Simulation summary

| compound | case | functional | remark | result |
|---|---|---|---|---|
| AlF3 | primary knock-on fluorine atom, α-AlF3, 2 Al neighbours, 176-atom supercell at 0 K, PKA direction [0.86 0.14 -1 0.32], 29° from the closest bond direction, impact parameter 0.9 Å with the Al atom 1.6 Å ahead, single trajectory at E_PKA = 29.7 eV | DFT-r2SCAN | not checked against measurements | potential energy over the perfect crystal's (at the trajectory's highest frame) 19.44 eV |
| HfO2 | primary knock-on oxygen atom, baddeleyite, monoclinic, a < b < c, β = 99°, PKA with 4 Hf nearest bonded neighbours, 192 atoms, 0 K, PKA [1 0.58 -0.25], angle to a bonded-neighbour direction 31°, impact parameter 1.0 Å relative to the O atom 2.8 Å ahead, ER = 35.7 eV, single trajectory | r2SCAN molecular dynamics | - | potential energy over the perfect crystal's (at 27.63 fs) 14.07 eV; potential energy over the perfect crystal's (at 41.5 fs) 23.62 eV; potential energy over the perfect crystal's (at 62.92 fs) 23.33 eV; potential energy over the perfect crystal's (at 93.46 fs) 25.20 eV; potential energy over the perfect crystal's (at 139.31 fs) 20.97 eV; potential energy over the perfect crystal's (at 209.43 fs) 17.32 eV |